DFT results

r²SCAN+rVV10 run on ScIr2Sn2 (Pmmn) finished: bulk modulus = 158 GPa
r²SCAN run on ordered Zr0.75Ti0.25N (R-3m), S_{i} center finished: partial atomic volume of a single added S atom = 25.6 Å3, ΔM_tot of the cell on adding one S atom = 0.00 μB
r²SCAN run on Zr2Ti3Si4 (P21/c) finished: net spin moment = 0.00 μ_B/atom
r²SCAN run on CoGeAs (P21/c) finished: D_calc = 7.58 g/cm^3, energy relative to competing phases = 59 meV atom⁻¹, atomisation energy per atom = 3.92 eV per atom, DOS(EF) = 0.31 per eV per atom
r²SCAN+U run on Ruddlesden-Popper Sr2TiO4 finished: D_calc = 5.00 g/cm^3, energy relative to competing phases = -11 meV atom⁻¹ [lab value: density 4.7 g/cm³]
r²SCAN+rVV10 run on Sc4TiCo5 (P4/mmm) finished: D_calc = 5.85 g/cm^3, energy relative to competing phases = 6 meV atom⁻¹, atomisation energy per atom = 4.99 eV per atom, DOS(EF) = 0.35 per eV per atom
HSEsol run on ordered Ba1.875Sr0.125SnTe3 (P1) finished: formation energy per atom = -1.41 eV per atom
HSE06 run on PrMnO4 (P21/c) (remark: 4f levels left out) finished: computed band gap Eg = 2.97 eV